DFT results

* IrAl (CsCl prototype), Σ3 (112)[1-10] symmetric tilt grain boundary, P on Al site, substituting on the most open Al site, one solute atom per 0.88 nm²: DFT-r2SCAN (remark: not checked against measurements) segregation energy from a substitutional site in bulk IrAl (negative if bound) -0.49 eV
* Ge-substituted Hf0.25Zr0.75O2 with the tetragonal P42/nmc structure and an Ge cation fraction of 6.25%, stress-free, one quasi-random Zr23Hf7Ge2O64 cell: DFT-PBEsol (remark: not checked against measurements) shortest edge of the pseudocubic cell 5.052 Å, middle edge of the pseudocubic cell 5.059 Å, longest edge of the pseudocubic cell 5.179 Å
* fluorinated bixbyite In2O3(111) with 3.4 bridging F/nm², after substituting 2 F for each of 0.6 O/nm², 1.78 nm² cell: r²SCAN+rVV10 (remark: from a provisional projection) mean ICOHP of the intact back bonds to F, O before the modification (surface In bonded to 1 F of the added atoms) -3.52 eV, mean ICOHP of the intact back bonds to F, O after the modification (surface In bonded to 1 F of the added atoms) -3.52 eV
* gaseous ZnC10H23NO in the saturated vapor over solid Zn2(C8H18NO)2(Et)2 (C8H18NO has SMILES CC(CN(C)C)C(C)(C)[O-]), molecular crystal, space group P21/c, 2 formula units per primitive cell: rev-vdW-DF2 (remark: this method missed its lab check on differences between like compounds; melting and decomposition are ignored; this method overstates metal-organics' vapor pressures, on average over tenfold; this functional's sublimation energies depend on the pseudopotentials) mole fraction (at the temperature where the vapor pressure is 1 Torr) 0.010